Calculated properties

At the RPBE//r²SCAN+rVV10 level, the reaction Ir(HCOO)3* → Ir(HCOO)3(g) at the added Ir atom (originally bonded to 3 Ir) on Ir(111) + adatom (1.59 nm² cell) (remark: not checked against measurements; a state may be metastable) shows a desorption energy (E_des) of the etch product of 2.22 eV.

According to RPBE//r²SCAN+rVV10, the reaction AlBr3* → AlBr3(g) at the added Al atom (originally bonded to 5 F) on α-AlF3(01-12) with one added AlF3 unit (1.92 nm² cell) (remark: not checked against measurements; a state may be metastable) has a desorption energy (E_des) of the etch product of 0.94 eV.

At the HSE06-D3(BJ)//r²SCAN+rVV10 level, the reaction Zr(C2H5)3* + F* → Zr vacancy + ZrF(C2H5)3(g) at a top Zr atom (originally bonded to already come out onto the surface, 6.4 Å from its site, and has 6 F) on fluorine-terminated m-ZrO2(-111) with a F surface density of 18.0 nm⁻² (in a rebuilt form of the surface, 1.33 nm² cell) (remark: not checked against measurements; includes a rearrangement of the surface; the surface has many rebuilt forms, and lower ones may exist; the surface is metastable, as it has a lower form) shows a desorption energy (E_des) of the etch product of 2.37 eV.

According to r²SCAN+rVV10, the reaction Al(HCOO)2* + F* → Al vacancy + AlF(HCOO)2(g) at a top Al atom (originally bonded to 2 O and 2 F) on amorphous Al2O3 surface with an F coverage of 7.2 nm⁻² (1.11 nm² cell) (remark: not checked against measurements; a state may be metastable; one patch of a glass that a learned potential made; the surface is metastable, as it has a lower form) has a desorption energy (E_des) of the etch product of 3.27 eV.

According to HSE06-D3(BJ)//r²SCAN+rVV10, the reaction Hf(NH3)* + 4 F* → HfF4(NH3)(g) at the added Hf atom (originally bonded to 6 F) on HfF4(100) with one added HfF4 unit (1.52 nm² cell) (remark: not checked against measurements) has a desorption energy (E_des) of the etch product of 2.24 eV.

According to RPBE//r²SCAN+rVV10, the reaction Hf(CH3)2* + 2 F* → Hf vacancy + HfF2(CH3)2(g) at a top Hf atom (originally bonded to 5 F and 1 O) on amorphous HfO2 surface with an F coverage of 6.7 nm⁻² (1.19 nm² cell) (remark: not checked against measurements; a state may be metastable; one patch of a glass that a learned potential made; the surface is metastable, as it has a lower form) has a desorption energy (E_des) of the etch product of 0.96 eV.

According to HSE06-D3(BJ)//r²SCAN+rVV10, the reaction Zn(N2H4)2* + 2 F* → Zn vacancy + ZnF2(N2H4)2(g) at a top Zn atom (originally bonded to 4 F and 1 O) on fluorinated wurtzite ZnO (10-10) surface with an F coverage of 11.9 nm⁻² (1.34 nm² cell) (remark: not checked against measurements; a state may be metastable; the surface is metastable, as it has a lower form) has a desorption energy (E_des) of the etch product of 3.32 eV.

According to rev-vdW-DF2//r²SCAN+rVV10, the reaction La(NMe3)* + 3 F* → La vacancy + LaF3(NMe3)(g) at a top La atom (originally bonded to 9 F) on (0001)-oriented LaF3 surface (1.33 nm² cell) (remark: not checked against measurements) has a desorption energy (E_des) of the etch product of 5.11 eV.

At the HSE06-D3(BJ)//r²SCAN+rVV10 level, the reaction Ga(hfac)2* + F* → Ga vacancy + GaF(hfac)2(g) at a top Ga atom (originally bonded to 5 F) on non-crystalline GaF3 (1.39 nm² cell) (remark: not checked against measurements; crowded by its periodic images; one site of one small amorphous model) shows a desorption energy (E_des) of the etch product of 2.24 eV.

At the ωB97M-V//r²SCAN+rVV10 level, the reaction In(NMe2)3* → In vacancy + In(NMe2)3(g) at a top In atom (originally bonded to 6 F) on InF3(01-12) (1.17 nm² cell) (remark: not checked against measurements; a state may be metastable) shows a desorption energy (E_des) of the etch product of 4.72 eV.

At the r²SCAN+rVV10 level, the reaction Zr(OiPr)3* + F* → Zr vacancy + ZrF(OiPr)3(g) at a top Zr atom (originally bonded to 6 F) on β-ZrF4(100) (1.54 nm² cell) (remark: not checked against measurements; a state may be metastable) shows a desorption energy (E_des) of the etch product of 4.06 eV.

According to r²SCAN+rVV10, the reaction Pd(TMEDA)* + 2 Cl* → Pd vacancy + PdCl2(TMEDA)(g) (TMEDA = tetramethylethylenediamine) at a top Pd atom (originally bonded to 4 Cl) on α-PdCl2 (110) (1.55 nm² cell) (remark: not checked against measurements) has a desorption energy (E_des) of the etch product of 3.36 eV.

According to rev-vdW-DF2//r²SCAN+rVV10, the reaction Ni(OiPr)* + Cl* → Ni vacancy + NiCl(OiPr)(g) at a top Ni atom (originally bonded to 5 Cl) on NiCl2(10-14) (1.44 nm² cell) (remark: not checked against measurements) has a desorption energy (E_des) of the etch product of 2.56 eV.

At the RPBE//r²SCAN+rVV10 level, the reaction ZrI4* → Zr vacancy + ZrI4(g) at a top Zr atom (originally bonded to 6 F) on (100) face of β-ZrF4 (1.54 nm² cell) (remark: not checked against measurements) shows a desorption energy (E_des) of the etch product of -1.12 eV.

According to r²SCAN+rVV10, the reaction Al(NH3)2* + 3 F* → Al vacancy + AlF3(NH3)2(g) at a top Al atom (originally bonded to 4 F and 2 O) on non-crystalline AlOF (in a rebuilt form of the surface, 1.39 nm² cell) (remark: not checked against measurements; a state may be metastable; one site of one small amorphous model) has a desorption energy (E_des) of the etch product of 4.33 eV.

According to HSE06-D3(BJ)//r²SCAN+rVV10, the reaction Sr(acnac)* + F* → Sr vacancy + SrF(acnac)(g) (acnac = 4-iminopent-2-en-2-olate) at a top Sr atom (originally bonded to 7 F) on (111)-oriented SrF2 surface (1.29 nm² cell) (remark: not checked against measurements) has a desorption energy (E_des) of the etch product of 5.82 eV.